rhombohedral ordered Na0.5Li0.5NbO3 (R3, rhombohedral), (11-20)-plane biaxial strain: +1.6% by RPBE (remark: doubtful) -> hole effective mass (harmonic mean over directions) 2.728 m_e
monoclinic CoNiO4Pd2 (P2/m, monoclinic), ε_[001] = -3%, uniaxial by DFT-PBEsol -> magnetic moment 0.12 μB/atom
monoclinic O6Si2Sn (C2, monoclinic) by HSE06@PBE -> theoretical lowest direct bandgap 5.430 eV
rhombohedral CuSn (R-3m, rhombohedral) by PET-OMAD-S (machine-learned potential) -> E_f 0.13 eV/atom
trigonal AlAuSe2 (P-3m1, trigonal) by MACE-MPA-0 (machine-learned potential) -> E_f -0.27 eV/atom
rhombohedral LiS6SbTi2 (R3, rhombohedral), ε_[0001] = -0.75%, uniaxial by DFT-PBE -> V/N 20.2 Å^3/atom
trigonal O7Tl4V2 (P-3m1, trigonal), uniaxial ε_[1-100] = +2%, ε⊥ = 0 by DFT-r2SCAN (remark: doubtful) -> electron effective mass 1.41 m_e
SnO (Pmn21), -3% biaxial strain in the (010) plane, other dimensions held by rVV10 -> hole effective mass (harmonic mean over directions) 0.962 m_e, ΔE vs. the undeformed cell 9.988 meV/atom, mean biaxial stress (tension positive) -2.713 GPa
orthorhombic Cr3MoO8 (Cmmm, orthorhombic), under 3 GPa pressure by DFT-r2SCAN -> density of states within about 0.4 eV of the Fermi energy 0.250 states/eV per atom, DOS spin polarization near EF 92.58 %, largest single-site spin moment (m_max) 2.617 Bohr magnetons
cubic NNi4 (Pm-3m, cubic) by vdW-DF-C09 -> density of states within about 0.2 eV of the Fermi energy 1.586 states/eV per atom, DOS spin polarization near EF -43.77 %, largest single-site spin moment (m_max) 0.617 Bohr magnetons
SeTeW, freestanding sheet by HSEsol (remark: doubtful) -> electron affinity 3.19 eV
Ta2NbWAl12 (Pmmm) by DFT-PBEsol -> V/N 15.4 Å^3/atom
trigonal N4Sn3 (P31c, trigonal) by DFT-PBEsol (remark: doubtful: the gap is so narrow that the bands may be inverted) -> electron effective mass 0.09 m_e
monoclinic CoMgO2 (Cm, monoclinic) by DFT-PBE (remark: not the ground state) -> mean Co-site bond distance (CN = 4) 1.991 angstrom
tetragonal Al2NbRu4Ti (P4/mmm, tetragonal) by LAK (remark: doubtful: it includes the strain energy of another functional's geometry) -> E_f -0.84 eV/atom
CoFeO4, freestanding sheet by DFT (LDA) -> theoretical band gap 0.00 eV
trigonal AlGa2In3P6 (P3m1, trigonal) by DFT-PBEsol -> V/N 22.8 Å^3/atom
rhombohedral C3Ge2Si5 (R3m, rhombohedral) by PET-OMAD-S (machine-learned potential) -> bulk elastic modulus 125 GPa
PtSSe, sheet, +1% biaxial strain in its plane by DFT-PBEsol -> electron affinity 4.42 eV
BaAl4 (I4/mmm), at 2 GPa by PBE+SOC -> density of states within about 0.2 eV of the Fermi energy 0.261 states/eV per atom
MnFe2BGe (I4/mcm) by DFT-PBE -> V/N 11.5 Å^3/atom
rock-salt PbSe (Fm-3m, cubic), uniaxial ε_[110] = +1.6%, ε⊥ = 0 by GFN1-xTB (tight binding) -> ΔE vs. the undeformed cell 3.309 meV/atom, uniaxial stress (tension positive) 2.513 GPa
monoclinic ordered Sn0.25Ge0.75Se0.25Te0.75 (Cm, monoclinic), (001)-plane biaxial strain: -1% by DFT-PBE -> V/N 27.8 Å^3/atom
PtNi3Si4 (Pm), -2.4% biaxial strain in the (001) plane by PW91 -> density of states within about 0.4 eV of the Fermi energy 0.300 states/eV per atom